Computed values

At the r2SCAN+rVV10 level, BiBr$_3$ (C2/m, monoclinic) shows a mean Bi-site bond distance (CN = 6) of 2.875 Å.
According to HSE06+D3, ordered BiBr$_2$I$_{0.5}$Cl$_{0.5}$ (Cm, monoclinic) has a mean Bi-site bond distance (CN = 6) of 2.883 Å.
According to r²SCAN, Y$_4$BiP$_2$Se (P2/m, monoclinic) has a mean Bi-site bond distance (CN = 6) of 3.052 Å.
At the r²SCAN level, Sn$_2$Bi$_2$Te$_5$ (Cm, monoclinic) shows a mean Bi-site bond distance (CN = 6) of 3.167 Å.
At the HSE level, K$_2$GaBiO$_4$ (P2/m, monoclinic) shows a mean Bi-site bond distance (CN = 6) of 2.360 Å.
At the r²SCAN level, BiTeSe (C2/m) (remark: doubtful: the cells may differ in a second way, such as a distortion that only some of them made, so their differences needn't come from the stated change) shows a mean Bi-site bond distance (CN = 6) of 3.144 Å.
According to HSE, Ba2BiTaO6 (C2/m) has a mean Bi-site bond distance (CN = 6) of 2.340 Å.
According to HSE, VBiO5 (C2/c) has a mean Bi-site bond distance (CN = 6) of 2.077 Å.